Simulation summary

r2SCAN gives CuPN2 in I-42d a modulus of elasticity in shear of 108 GPa and a Young's modulus of elasticity of 279 GPa.
r2SCAN predicts that YSc4Zr in Amm2 has a modulus of elasticity in shear of 33 GPa and a Young's modulus of elasticity of 83 GPa.
r²SCAN+rVV10 predicts that Pa2Ir6B in Fm-3m has a modulus of elasticity in shear of 73 GPa and a Young's modulus of elasticity of 202 GPa.
r2SCAN gives NaTbO2 in I41/amd a modulus of elasticity in shear of 62 GPa and a Young's modulus of elasticity of 156 GPa.